Simulation summary

Q: What does WC give for CoNi2Pd in #123 (-2% biaxial strain in the (001) plane)?
A: The density of states within about 0.2 eV of the Fermi energy is 1.013 states/eV per atom, the mean Fermi velocity ⟨vF⟩ is 3.445 10⁵ m/s, the near-EF spin polarization is -64.20 % and the maximum site-projected spin moment is 1.834 Bohr magnetons.

Task: estimate the DFT (PBEsol) result for NiAgCu2 in #10 (-1% biaxial strain in the (100) plane).
Answer: density of states within about 0.2 eV of the Fermi energy 0.517 states/eV per atom, mean Fermi velocity ⟨vF⟩ 5.034 10⁵ m/s, energy difference ΔE with respect to the unstrained lattice 2.525 meV/atom and average in-plane stress (tensile positive) -3.115 GPa

Q: What does r2SCAN+SOC give for PtAl4Pb in #123?
A: The density of states within about 0.2 eV of the Fermi energy is 0.221 states/eV per atom.

Q: What does DFT (PBEsol) give for ThCr2Si2-type BaRu2As2 in I4/mmm?
A: The density of states within about 0.2 eV of the Fermi energy is 0.348 states/eV per atom.

Task: estimate the mBEEF result for BaMgNi5P2 in #123 (-0.5% uniaxial strain along [110]).
Answer: density of states within about 0.2 eV of the Fermi energy 0.627 states/eV per atom

Q: What does MS2 give for TiNb2Ru4Al in #166?
A: The density of states within about 0.2 eV of the Fermi energy is 0.288 states/eV per atom.

Task: estimate the r2SCAN+SOC result for RhCo2Ni2Al5 in #123.
Answer: density of states within about 0.2 eV of the Fermi energy 0.477 states/eV per atom

Task: estimate the r2SCAN-L result for MoAs2 in #36 (-1% biaxial strain in the (001) plane).
Answer: density of states within about 0.2 eV of the Fermi energy 0.194 states/eV per atom, energy difference ΔE with respect to the unstrained lattice 3.182 meV/atom and average in-plane stress (tensile positive) -2.914 GPa

Q: What does DFT (PBEsol) give for CuInO2 in #5?
A: The density of states within about 0.2 eV of the Fermi energy is 0.393 states/eV per atom.

Task: estimate the DFT (r2SCAN) result for Fe2PtB2 in #127.
Answer: density of states within about 0.2 eV of the Fermi energy 0.568 states/eV per atom, near-EF spin polarization -44.65 % and maximum site-projected spin moment 2.727 Bohr magnetons

Task: estimate the DFT (LDA) result for Ti4Al in #139.
Answer: density of states within about 0.2 eV of the Fermi energy 1.349 states/eV per atom

Task: estimate the DFT (r2SCAN) result for Ca3ZnO in Pm-3m.
Answer: density of states within about 0.2 eV of the Fermi energy 0.555 states/eV per atom and elastic constant C44 44.08 GPa